First-principles data

BiGaO3 in Cmcm was studied in DD-r2SCANH with spin-orbit coupling, where its minimum direct energy gap less the fundamental gap with the dielectric-dependent hybrid DD-r²SCANH equals 0.47 eV.